Computed values

compound; symmetry; case; theory; remark; ⁹¹Zr isotropic hyperfine coupling constant [MHz]
ZrSiO4; I41/amd; interstitial H next to interstitial H, charge -1, spin 1/2, about C1 symmetry, nucleus: Zr with 8 O at 2.19 to 2.33 Å and 1 H at 2.31 Å, with the most spin; PBEsol on HSE06 geometries; "hardly checked against measurements for such a metal; this charge is never the stable one; much of the isotropic part may be the PAW potential's error; the isotropic part is numerically unsure by about 3 MHz; the orbital term is left out, and may be large; the isotropic part lacks core polarization"; 65.0
monoclinic zirconium(IV) oxide; -; nitrogen incorporated on the oxygen sublattice next to nitrogen incorporated on the oxygen sublattice, charge +1, spin 1/2, on the O site with 3 Zr at a mean 2.09 Å and the O site with 3 Zr at a mean 2.09 Å, about C1 symmetry, nucleus: Zr with 5 O at 2.10 to 2.19 Å and 2 N at 2.11 to 2.21 Å, 2.11 Å from the atom with the most spin; r2SCAN on HSE06 geometries; "the isotropic part is numerically unsure by about 3 MHz; the isotropic part lacks core polarization; in a test radical the isotropic part was over 25% off the all-electron value"; 5.60
hafnium zirconate; Pc, no. 7; magnesium incorporated on the hafnium sublattice next to tungsten incorporated on the hafnium sublattice, polar orthorhombic phase, Hf and Zr in alternate (001) planes, charge -2, spin 1, about C1 symmetry, nucleus: Zr with 7 O at 2.07 to 2.31 Å, 3.4 Å from the atom with the most spin; hybrid DFT (HSE06); "hardly checked against measurements for such a metal; the isotropic part is numerically unsure by about 3 MHz; the isotropic part lacks core polarization"; -5.93